{"compound": "Si: silicon with 1 N and 2 Si added, structure b1c97a", "method": "r2SCAN", "energy from the start [eV]": -0.18}
{"compound": "solid solution of 45 mol% InP in GaP, Mg-doped at a level of 10^18.85 cm⁻³, grown under hydrogen (10^−1 bar, 1000 °C, anion share 0.5) and thermally annealed at 475 °C", "method": "VASP (PBEsol)", "log10 of the holes per cm³": 18.85, "log10 of the solubility per cm³": 19.46, "supersaturation [eV]": -0.216}
{"compound": "KI", "space_group": "P6_3/mmc", "method": "r2SCAN+rVV10", "hole self-trapping energy [eV]": 0.62, "depth of the self-trapped hole's level [eV]": 2.13, "hole hopping barrier [eV]": 0.18}
{"compound": "epsilon-Ti2N", "space_group": "P42/mnm", "system": "compare: elements", "method": "PBEsol", "band gap in PBEsol [eV]": 0.00}
{"compound": "SnLa(1 3 1) surface", "space_group": "Cmcm", "method": "PBE", "surface energy [J/m²]": 0.79}
{"compound": "MoNa4O5", "space_group": "P-1", "method": "r2SCAN", "volume [Å³ per atom]": 11.9}
{"compound": "LiBaSb", "space_group": "Pnma", "method": "r2SCAN+rVV10", "density [g/cm³]": 4.83, "energy above competing phases [meV/atom]": 5, "cohesive energy [eV/atom]": 3.36}
{"compound": "Rh4LaB4", "space_group": "P4_2/n", "system": "interstitial H atom", "method": "r2SCAN", "binding energy of one added H atom [eV]": -0.59, "volume that one added H atom takes up [Å³]": 2.6, "change of the cell's net moment with one H atom added [μB]": 0.00}
{"compound": "diamond NV⁻ (back-site Si, ¹³C abundance 0.5%, ²⁹Si abundance 6%) at strain ε = (+0.1, +0.1, 0)%", "method": "Our DFT code (PBE, 216 sites) and PyCCE", "contact coupling a of ¹³C at C1 [MHz]": 129, "nuclear memories per centre": 0.228, "Ramsey time T2* [µs]": 3.81, "Hahn-echo time T2 [ms]": 1.93}
{"compound": "silicon-doped BP with a dopant concentration of 10^19.6 cm⁻³, annealed at 700 °C after growth at 1100 °C, an anion share of 0 and a hydrogen partial pressure of 10^−1 bar", "method": "HSE (25% exact exchange, 33% in cubic BN) defect energies in mass action", "remark": "in holes, at the solubility limit", "log10 of the doping limit per cm³": 18.62}
{"compound": "zinc-doped GaSb with a dopant concentration of 10^18.83 cm⁻³, annealed at 400 °C after growth at 400 °C, an anion share of 0.6 and a hydrogen partial pressure of 10^−1 bar", "method": "VASP (PBEsol)", "log10 of the holes per cm³": 18.96, "acceptor level [eV]": 0.0105, "supersaturation [eV]": -0.623}
{"compound": "BeGaPTe", "space_group": "P3m1", "system": "(11-20) surface", "method": "HSE06, with the vacuum from r2SCAN+rVV10", "ionisation energy by HSE06 [eV]": 5.43, "electron affinity by HSE06 [eV]": 3.54}
{"compound": "MgNiGa5", "space_group": "P4/mmm", "method": "r2SCAN", "volume [Å³ per atom]": 16.2}
{"compound": "7 µm of 3C-AlGaN2, doped to 1e16 cm⁻³", "method": "Band-to-band tunnelling model with HSE06 gap and PBE momentum matrix elements", "log10 of the tunnelling current at breakdown [A/cm²]": -16}
{"compound": "Ge: the Ge(001) surface with 1 Cl, 1 Ge, 1 S and 2 H added, structure d47fb9", "method": "Our DFT code (PBEsol)", "energy from the start [eV]": -2.50}
{"compound": "Os4Mn5Re", "space_group": "Cmmm", "method": "r2SCAN", "calculated band gap [eV]": 0.00}